| Compound | Symmetry | Functional | Result |
|---|---|---|---|
| Rh2MgGe | P4/mmm | DFT-r2SCAN | ⟨ε2^inter⟩ (800–2500 nm) 26 |
| Zn6AgPt3 | P2_1/m | DFT-r2SCAN | average Bader volume of Pt 19.3 Å3; average Bader volume of Ag 16.7 Å3; average Bader volume of Zn 11.6 Å3 |
| ZnSrCsCl5 | C2/c | DFT-HSE06 | calculated bandgap 6.2 eV |
| AgPtMg | C2/m | DFT-r2SCAN | 5d-projected local density of states at the Fermi level per eV per platinum atom 0.19; 4d-projected local density of states at the Fermi level per eV per silver atom 0.045 |
| Sn4CuCo | C2/c | DFT-r2SCAN | electronic density of states N(EF) with SO coupling 0.37 per eV per atom |
| TiHf4Sc3N8 | R-3m | DFT-r2SCAN | Sc 3d orbital occupancy per atom 1.6; occupied Sc 3d band center relative to the Fermi level -4.22 eV; Hf 5d orbital occupancy per atom 2.3; occupied Hf 5d band center relative to the Fermi level -4.89 eV; Ti 3d orbital occupancy per atom 2.5; occupied Ti 3d band center relative to the Fermi level -3.22 eV |
| BaPuCl6 | R-3 | r2SCAN+rVV10 | enthalpy of formation -2.4 eV/atom |
| Pt4Th3 | R-3 | DFT-r2SCAN | bulk modulus B0 136 GPa |